Calculated properties

Compound & Symmetry & System & Functional & Surface energy σ [J m-2] \\
\hline
CsNa$_{2}$TaS$_{4}$(100) slab & I-42m & 3.6 Å thick film & DFT (PBEsol) & 0.26 \\